Calculated properties

Crystal; Space group; System; Functional; Remark; Result
platinum; Fm-3m, cubic; A-type step on the (111) surface, not reconstructed, height of one monolayer; GGA-PBEsol; the same calculation in r2SCAN+rVV10 missed its lab check; "step energy per unit length relative to that of the close-packed B step (triangular microfacet), as a ratio 1.32; isolated-step energy per unit length (extrapolated from terrace widths of 6.4 to 13.6 Å) 130.7 meV/Å"
ScAl; Pm-3m, cubic; boron hopping between interstitial positions; PBEsol + harmonic transition-state theory on rescaled r2SCAN geometries and vibrations; "not checked against measurements; the whole cell distorts at a saddle, so it may depend much on the cell's size"; "common logarithm of the diffusion constant in m² s⁻¹ at 100 °C -15.1; common logarithm of the diffusion constant in m² s⁻¹ at 400 °C -11.2; common logarithm of the diffusion constant in m² s⁻¹ at 800 °C -9.4; diffusion E_a (local Arrhenius slope, 400 °C) 0.65 eV; log10 D_0 (D_0 in m²/s, T = 400 °C) -6.4"
diamond cubic silicon; -; (S_Si + S_Si) complex, charge +1, spin 1/2, about D3d symmetry, nucleus: Si with 4 Si at 2.35 to 2.36 Å, 4.51 Å from the atom with the most spin, mean of 6 alike; PBEsol on HSE06 geometries; "probably depends on the cell's size; sensitive to the k-mesh; the isotropic part lacks core polarization"; "²⁹Si a_iso -7.99 MHz; silicon-29 dipolar hyperfine coupling constant (A∥ − A_iso)/2 -0.06 MHz"
V_N–H pair near the Al2SiO5/GaN(0001) heterointerface; -; N-face GaN(000-1)/Al2SiO5, interface no. 2, 0.8 Å on the GaN side; r²SCAN; "one site in one model; one charge is only metastable; the glass itself may hold the carrier; its depth differs with its charge; the same calculation in HSE06 missed its lab check"; Fermi level position above the GaN VBM where the stable charge state changes between 0 and -1 3.14 eV
amorphous In-Ga oxide (In:Ga = 1:1); -; "In atom (bonded to 5 O; 2.69 Å from the defect) at two interstitial H from a split H2 (charge 0; as one H on metal and a hydroxyl; the metals nearest to either H are In at 1.8 Å, Ga at 2.3 Å, In at 2.7 Å, In at 2.7 Å and In at 2.8 Å)"; HSE06 on r2SCAN geometries; "such values missed their lab check, which had only other elements; a learned potential made the glass"; quadrupole coupling constant C_Q of ¹¹⁵In 282 MHz
wurtzite gallium nitride; -; (F_i + P_N) complex, spin state with total moment 1 μB for defect charge +2 and 0 μB for defect charge +1, metastable form of the defect at charge +1; HISS + one-dimensional multiphonon theory with HSE06 coupling; "it has rearranged away from the named sites; one charge is never the lowest (negative U); other routes probably dominate; depends on where the coupling is taken; such values missed their lab check badly, and real capture can be far faster"; direct multiphonon-emission cross section for conduction-band electron capture at 300 K, q = +2 3.2e-22 cm²
2H-aluminum nitride; -; (V_N + S_N) complex, charge -1, spin 1/2, about C1 symmetry, nucleus: Al with 3 N at 1.93 to 1.95 Å, 2.91 Å from the atom with the most spin; DD-PBE0 on HSE06 geometries; -; "²⁷Al nuclear quadrupole coupling constant (NQCC) -5.53 MHz; net unpaired spin inside the atomic Voronoi polyhedron 0.146 electrons"
non-crystalline In–Ga–Zn oxide with [In]:[Ga]:[Zn] = 5:1:3; -; random O atom, no defects; LAK with a full core hole on r2SCAN geometries; "such values missed their lab check; a learned potential made the glass"; "site-averaged oxygen K-edge X-ray absorption onset for the 5 atoms bound to 2 indium and 1 zinc (taken at 0.25 Mb after 1 eV broadening and calibration to the experimental peak of ZnO) 531.24 eV; site-averaged oxygen K-edge X-ray absorption onset for the 10 atoms bound to 2 indium and 2 zinc (taken at 0.25 Mb after 1 eV broadening and calibration to the experimental peak of ZnO) 531.66 eV; site-averaged oxygen K-edge X-ray absorption onset for the 8 atoms bound to 3 indium and 1 zinc (taken at 0.25 Mb after 1 eV broadening and calibration to the experimental peak of ZnO) 531.55 eV; mean O K-edge absorption onset over the 3 sites bonded to 1 In, 1 Ga and 2 Zn (cross-section threshold 0.25 Mb, 1 eV broadening, calibrated to the measured ZnO peak) 532.05 eV; site-averaged oxygen K-edge X-ray absorption onset for the 3 atoms bound to 1 indium and 3 zinc (taken at 0.25 Mb after 1 eV broadening and calibration to the experimental peak of ZnO) 531.73 eV"
aqueous SiF3-OSiH3 + HF2⁻ reaction (Si–O cleavage, SiO2 cluster model); -; 1 extra explicit H2O, 1 M etchant, associative mechanism; PBE0-D3(BJ)/SMD//B3LYP-D4; "this method missed its lab check; with so few waters the barrier may be far off"; "Gibbs free energy of activation ΔG‡ at 25 °C for the greatest climb from the reactants or any previously reached minimum 32.6 kJ mol⁻¹; decadic logarithm of the Eyring–Polanyi rate per bond in s⁻¹ at 25 °C with etchant at 1 mol dm⁻³ 7.1"
Zr(C2H4)I3* → ZrI3* + C2H4* on aluminum-terminated D0₂₃-phase ZrAl3(110); -; -; optB88-vdW//rev-vdW-DF2; "the same calculation in rev-vdW-DF2 missed its lab check; no saddle was found on the path"; energy of the highest point on the proposed path relative to the adsorbed reactant 0.53 eV
gas-phase ion-pair formation e⁻ + Ir(iPr-amd)(C2H4) → Ir(iPr-amd)⁻ (rearranged) + C2H4⁺ + e⁻; -; iPr-amd: N,N'-diisopropylacetamidinato; B2GP-PLYP-D3(BJ)//ωB97X-D3(BJ); "not checked against measurements; includes a large, rough spin-orbit shift; a ground state's spin is unsure; spin-contaminated"; thermochemical onset at 0 K 12.37 eV
(2×1)-reconstructed Ge(100) surface with each dimer atom capped by a single H; -; etch step (*Ge)2(*GeH)Ge(NH2) + HF(g) → (*Ge)2GeF(NH2) + *GeH2 (HF breaking the Ge-Ge dimer bond), 1.28 nm² surface cell; RPBE//r2SCAN+rVV10; not checked against measurements; "reactant adsorption energy (negative if bound) -0.41 eV; product energy minus the sum of the isolated reactant energies -0.06 eV"
4H-silicon carbide; P6_3mc, hexagonal; point defect Hg_Si, 4H polytype, charge 0, spin 1, on the hexagonal site of Si, about Cs symmetry, nucleus: C with 3 Si at 1.84 to 1.85 Å and 1 Hg at 2.21 Å, with the most spin; r2SCAN on HSE06 geometries; -; net unpaired spin inside the atomic Voronoi polyhedron 0.403 electrons
α-quartz silica; P3_221, trigonal; (V_O + C_O) complex, M_tot = 0 μ_B at q = +2, M_tot = 1 μ_B at q = +1; HISS; "an unsure charge correction; such values missed their lab check"; "relaxation energy in charge state +2, from the equilibrium geometry of charge state +1 1.22 eV; Huang–Rhys factor for lattice relaxation after the charge-state change +1 → +2, evaluated in charge state +2 27; ħω_eff, charge state q = +2, along the +2/+1 configuration coordinate 36 meV; relaxation energy in charge state +1, from the equilibrium geometry of charge state +2 1.39 eV; Huang–Rhys factor for lattice relaxation after the charge-state change +2 → +1, evaluated in charge state +1 28; ħω_eff, charge state q = +1, along the +2/+1 configuration coordinate 41 meV"
reaction of adsorbed NH with adsorbed O to give adsorbed OH and adsorbed N on the Al-terminated (100) surface of NiAl; -; -; harmonic transition-state theory on r2SCAN+rVV10//rev-vdW-DF2; the same calculation in rev-vdW-DF2 missed its lab check on barriers; "lg(k_f/s⁻¹) at 200 °C, site-normalised, unit coverages 1.0; lg(k_f/s⁻¹) at 300 °C, site-normalised, unit coverages 3.0; lg(k_f/s⁻¹) at 400 °C, site-normalised, unit coverages 4.4; log10 of the reverse rate coefficient in s⁻¹ per surface site at 300 °C, for unit coverages of the reacting species 2.7"
monoclinic hafnium oxide; -; (N_i + Ti_Hf) complex, charge -1, on the O site with 3 Hf at 2.04 to 2.14 Å, atom: N with 1 O at 1.46 Å, 1 Ti at 1.98 Å and 2 Hf at 2.17 to 2.22 Å, part of the defect; PBEsol ΔSCF on r2SCAN geometries; such values missed their lab check; N 1s BE shift referenced to the nitrogen-on-oxygen defect with charge -1 2.21 eV
molybdenum disilicide; I4/mmm, tetragonal; point defect Sb_Mo, chemical potentials bounded by the elemental phases or spontaneous vacancy formation, competing compounds not considered; optB86b-vdW on r2SCAN geometries; "not checked against measurements; may not be converged with the cell's size"; "solution energy of Sb under Mo-rich conditions, relative to bulk Sb 6.82 eV; solution energy of Sb under Si-rich conditions, relative to bulk Sb 5.44 eV"
cation–anion codoped Pca2₁ HfO2 (Gd on 12.5% of cation sites, F on 6.25% of anion sites); -; stress-free, Hf28Gd4O60F4 SQS supercell, one configuration; GGA-PBEsol; -; "one third of the trace of the static dielectric tensor at fixed strain 21.8; long-axis (a) static dielectric constant, strain-clamped 19.7; strain-clamped static dielectric constant ε_bb 23.2; static k value along the polar c axis at fixed strain 22.7"
rhombohedral lanthanum aluminate; R-3c, rhombohedral; point defect Ag_i, chemical potentials referenced to the elemental phases; r2SCAN with HSE06 band edges; "a lower state may be missing; not checked against measurements"; "defect formation energy E^f for a mid-gap Fermi level 8.11 eV; most stable charge state with the Fermi level at midgap 1 e"
TiN(111), with a full layer of NH in the places of the next N; -; "surface Ti atom (bonded to 3 N, and to 2 Cl of the adsorbate; 1.0 Å above the adsorbate-free surface's top heavy atom) beside reacted Cl2 (split into 2 × Cl (on Ti)), coverage 1.08 per nm²"; r2SCAN ΔSCF on r2SCAN+rVV10 geometries; "its lab check passed, but had no case like this; an idealized termination; other products may be lower"; "Ti 2p3/2 core-level shift with respect to the substrate line 1.16 eV; initial-state contribution to the Ti 2p3/2 core-level shift relative to the substrate peak 0.86 eV; final-state contribution to the Ti 2p3/2 core-level shift relative to the substrate peak 0.30 eV"
lone cesium (Cs) atom on free-standing monolayer h-BN with a six-atom vacancy cluster forming one ring; -; -; RPBE on r2SCAN+rVV10 geometries; the same calculation in r2SCAN+rVV10 missed its lab check; "E_b at the lowest-energy site, relative to the free atom (positive = bound) 2.46 eV; E_TS − E_free atom for penetration through the sheet -2.05 eV; ΔE at the most stable site, relative to an adatom on the defect-free sheet -2.56 eV; ΔE_TS for passing through the sheet (ref. adatom on pristine sheet) -2.15 eV"
gaseous Co(SiCl3)(CO)4; -; name: tetracarbonyl(trichlorosilyl)cobalt; binary-encounter-Bethe (BEB) theory on G0W0 levels//ωB97X-D3(BJ); not checked against measurements; "σ_ion (total, electron impact, 10 eV) 0.104 Å²; σ_ion (total, electron impact, 12 eV) 0.676 Å²; σ_ion (total, electron impact, 15 eV) 2.72 Å²; σ_ion (total, electron impact, 20 eV) 7.64 Å²; σ_ion (total, electron impact, 30 eV) 16.1 Å²; σ_ion (total, electron impact, 50 eV) 24.0 Å²"
AbA-BcB-AbA-BcB-CaC-stacked 5L MoSe2; -; bottom-up stacking notation, uppercase anions; rev-vdW-DF2; not checked against measurements; "VBM energy with the top-side vacuum level set to zero -5.293 eV; conduction band edge E_c relative to the vacuum level on the upper side -4.386 eV"
amorphous In-Zn oxide (In:Zn = 1:5); -; "Zn atom (bonded to 5 O; 2.64 Å from the defect) at interstitial H (charge +1; as a hydroxyl; nearest metals Zn at 2.4 Å, Zn at 2.5 Å, Zn at 2.5 Å, Zn at 2.6 Å and Zn at 2.6 Å)"; r²SCAN; "not checked against measurements; a learned potential made the glass; includes a lasting rearrangement of the glass; without the cell's charged background, about 0.2 eV higher per unit of positive charge; with the core hole its sign may differ"; "initial-state ΔBE(Zn 1s) vs. the Zn mean in the defect-free film -0.41 eV; defect-induced initial-state shift in the Zn 1s binding energy of the same atom 0.02 eV"
gas-phase protolysis Ti(N(CH3)2)3Cp + HCl → Ti(N(CH3)2)3Cl + CpH; -; -; ωB97X-D3(BJ); -; "new Ti–Cl bond length in the first product 2.28 Å; Mayer bond order of the first product's new titanium–chlorine bond 0.99; first product's Hirshfeld charge on titanium 0.45 e; new H–C bond length in the second product 1.11 Å; Mayer's bond order for the new hydrogen-carbon bond in the second-listed product 0.92"
Cu2Al3; P-3m1, trigonal; (V_Al + O_i) complex, Al vacancy on the 2d site; r²SCAN; "not checked against measurements; a lower pair with a displaced host atom isn't counted; only metastable, as the same atoms are lower as a pair"; "relative formation energy of O (most stable site = 0) under extreme Cu-rich conditions, at which a native defect forms at no energy cost 1.19 eV; relative formation energy of O (most stable site = 0) under extreme Al-rich conditions, at which a native defect forms at no energy cost 1.82 eV; formation energy relative to the most stable O site, at the midpoint of the chemical potential range 1.42 eV"
reaction Ru(C6H6)(chd)* → Ru(C6H6)* + chd* on Ru(10-15) precovered with 5.9 CO per nm²; -; 1.69 nm² cell, chd: 1,3-cyclohexadiene; harmonic transition-state theory on RPBE//rev-vdW-DF2; "an adsorbate's ring lies on the surface, and has nearly left its metal; the barrier may be too high, as the path starts above the reactants' lowest state; DFT didn't follow the whole path; may be too fast, as any rise to the separated fragments isn't counted"; "log10(k_1/s⁻¹), forward step, T = 200 °C -11.4; log10(k_1/s⁻¹), forward step, T = 300 °C -7.1; log10(k_1/s⁻¹), forward step, T = 400 °C -4.1"
(CH3)3CNH2* → CH3C(CH2)(CH3)NH2* + H* on acac-precovered Ir(111) (3.1 acac/nm²); -; 1.61 nm² cell, acac: acetylacetonate; harmonic transition-state theory on rev-vdW-DF2; "this method missed its lab check on clean surfaces' barriers; the layer has a lower arrangement that the search missed; the layer rearranges into a higher form than its reference, and a lower one may exist; the search may have missed a lower arrangement of the layer; any barrier to entering the layer is left out; may be too fast, as any rise to the separated fragments isn't counted"; log10 of the probability of reaction per impinging gas molecule at 300 °C, provided the layer does not block it -7.9
rhodium silicide; Pnma, orthorhombic; point defect La_Si; r²SCAN; -; "La Bader charge 1.31 e; La magnetic moment 0 μ_B; relaxation volume ΔV_rel 20.1 Å³; minimum La-Rh distance 2.56 Å; minimum La-Si distance 3.01 Å"
IrAl3; P6_3/mmc, hexagonal; structure type Na3As, tensile axis ∥ [10-10], other σ_ij = 0; r²SCAN; -; E (small strain) 131 GPa
bimolecular gas-phase exchange TiH3I + SiH4 → TiH4 + SiH3I; -; -; CCSD(T)//ωB97X-D3(BJ); "not checked against measurements; the saddle lies below the separated products; its basis overbinds saddles with such heavy atoms, so the barrier is probably too low"; ΔH‡(298 K) relative to separated reactants on the singlet surface 71.3 kJ mol⁻¹
the second transition state in the aqueous cleavage of the Si-O bond of Si(OH)F2-OH by F⁻; -; "3 further explicit waters, etchant at 1 mol/L, associative path; at this point: 2 H transfers"; B3LYP-D4/C-PCM; -; "r(Si–O_leaving) 1.854 Å; abs(ν_imag) 922 cm⁻¹"